DFT results

Task: estimate the HSE06+D3 result for alpha-N [Pa-3] (under an applied pressure of 0.5 GPa).
Answer: mean distance to the nearest neighbour 1.101 Å, shortest distance from N to its first shell of neighbours 1.101 Å and longest distance from N to its first shell of neighbours 1.101 Å

Task: estimate the r2SCAN result for WGaP [C2] (+4.5% (001) biaxial strain, out-of-plane dimension fixed).
Answer: mean distance to the nearest neighbour 2.512 Å, shortest distance from P to its first shell of neighbours 2.453 Å and longest distance from P to its first shell of neighbours 3.246 Å

Q: What does r²SCAN+D3(BJ) give for V2MoTe6 [C2/m] (uniaxial strain ∥ [100]: +1.5%, transverse dimensions constant)?
A: The mean distance to the nearest neighbour is 2.625 Å, the shortest distance from Te to its first shell of neighbours is 2.544 Å and the longest distance from Te to its first shell of neighbours is 2.834 Å.

Task: estimate the rVV10 result for α-oxygen (O) (-4.5% (100) biaxial strain, out-of-plane dimension fixed).
Answer: mean distance to the nearest neighbour 1.228 Å, shortest distance from O to its first shell of neighbours 1.228 Å and longest distance from O to its first shell of neighbours 1.228 Å

Q: What does HSE06 give for CaSbO3 [R-3] (applied [11-20]–[0001] shear of +4.5%)?
A: The mean distance to the nearest neighbour is 2.082 Å, the shortest distance from Ca to its first shell of neighbours is 2.311 Å and the longest distance from Ca to its first shell of neighbours is 2.599 Å.

Q: What does PBEsol give for Ge2CdBi2 [I4/mmm] (on the lattice of Sn2CdBi2)?
A: The mean distance to the nearest neighbour is 3.158 Å and the mean distance from the Ge site to its 4 nearest neighbours is 2.920 Å.

Q: What does r2SCAN give for In4MnPd5 [P4/mmm] (on the lattice of Mg4MnPd5)?
A: The mean distance to the nearest neighbour is 2.717 Å and the mean distance from the In site to its first shell of neighbours is 2.889 Å.

Task: estimate the r2SCAN result for FeGa [Pm-3m] (fixed AgGa cell).
Answer: mean distance to the nearest neighbour 2.824 Å and mean distance from the Fe site to its 8 nearest neighbours 2.824 Å

Q: What does r2SCAN give for KGeO [I4/mmm] (fixed RbGeO cell)?
A: The mean distance to the nearest neighbour is 2.122 Å and the mean distance from the K site to its 5 nearest neighbours is 2.879 Å.

Task: estimate the r2SCAN result for rock-salt CdTe [Fm-3m] (uniaxial strain ∥ [001]: +1.6%, transverse dimensions constant).
Answer: mean distance to the nearest neighbour 3.042 Å, shortest distance from Te to its first shell of neighbours 3.042 Å and longest distance from Te to its first shell of neighbours 3.091 Å

Q: What does r2SCAN give for CoIn8 [P-62m] (+1.5% biaxial strain in the (0001) plane, other dimensions held)?
A: The mean distance to the nearest neighbour is 2.830 Å, the shortest distance from In to its first shell of neighbours is 2.734 Å and the longest distance from In to its first shell of neighbours is 3.261 Å.

Task: estimate the r2SCAN result for Ti5Co6Cu [Immm] (uniaxial strain ∥ [001]: +3%, transverse dimensions constant).
Answer: mean distance to the nearest neighbour 2.496 Å, shortest distance from Ti to its first shell of neighbours 2.452 Å and longest distance from Ti to its first shell of neighbours 3.071 Å

Q: What does PBEsol give for La2CuO4 [I4/mmm] (on the lattice of Nd2CuO4)?
A: The mean distance to the nearest neighbour is 2.148 Å and the mean distance from the La site to its 8 nearest neighbours is 2.447 Å.

Q: What does r2SCAN give for AlB2-type TiB2 [P6/mmm] (uniaxial strain ∥ [11-20]: +3.6%, transverse dimensions constant)?
A: The mean distance to the nearest neighbour is 1.958 Å, the shortest distance from Ti to its first shell of neighbours is 2.375 Å and the longest distance from Ti to its first shell of neighbours is 2.412 Å.

Q: What does HSE06 give for GaAl3P2Sb2 [Cm] (+3% (001) biaxial strain, out-of-plane dimension fixed)?
A: The mean distance to the nearest neighbour is 2.491 Å, the shortest distance from Sb to its first shell of neighbours is 2.614 Å and the longest distance from Sb to its first shell of neighbours is 2.734 Å.

Task: estimate the r2SCAN result for NiSbO4 [I41md] (fixed NiPO4 cell).
Answer: mean distance to the nearest neighbour 1.806 Å and mean distance from the Sb site to its 4 nearest neighbours 1.867 Å

Q: What does r2SCAN give for Ti2WMoCo8 [P3m1] (+5.4% shear strain between [0001] and [1-100]) (remark: doubtful)?
A: The mean distance to the nearest neighbour is 2.422 Å, the shortest distance from Co to its first shell of neighbours is 2.312 Å and the longest distance from Co to its first shell of neighbours is 2.420 Å.

Task: estimate the PBEsol result for Mg2Hg3ZnS6 [P3m1] (fixed Cd2Hg3ZnS6 cell).
Answer: mean distance to the nearest neighbour 2.479 Å and mean distance from the Mg site to its 4 nearest neighbours 2.481 Å

Task: estimate the r2SCAN result for UBC [Cmcm] (+2.4% (001) biaxial strain, out-of-plane dimension fixed).
Answer: mean distance to the nearest neighbour 1.857 Å, shortest distance from B to its first shell of neighbours 1.591 Å and longest distance from B to its first shell of neighbours 1.591 Å

Q: What does r2SCAN give for TaAs [I41md] (applied [110]–[001] shear of +1.8%)?
A: The mean distance to the nearest neighbour is 2.602 Å, the shortest distance from Ta to its first shell of neighbours is 2.602 Å and the longest distance from Ta to its first shell of neighbours is 2.623 Å.

Task: estimate the PBEsol result for HfRh [P4/mmm] (fixed TaRh cell).
Answer: mean distance to the nearest neighbour 2.774 Å and mean distance from the Hf site to its 12 nearest neighbours 2.798 Å

Q: What does r2SCAN give for Ta4IrCu3 [Pmmm] (uniaxial strain ∥ [010]: +2.25%, transverse dimensions constant)?
A: The mean distance to the nearest neighbour is 2.750 Å, the shortest distance from Ir to its first shell of neighbours is 2.767 Å and the longest distance from Ir to its first shell of neighbours is 2.824 Å.

Task: estimate the r2SCAN result for Ti2CoPtSi2 [R3m] (on the lattice of Ti2CoNiSi2).
Answer: mean distance to the nearest neighbour 2.336 Å and mean distance from the Pt site to its 7 nearest neighbours 2.444 Å

Q: What does PBEsol give for Ca2SbI [P3m1] (on the lattice of Ca2BiI)?
A: The mean distance to the nearest neighbour is 3.108 Å and the mean distance from the Sb site to its 6 nearest neighbours is 3.113 Å.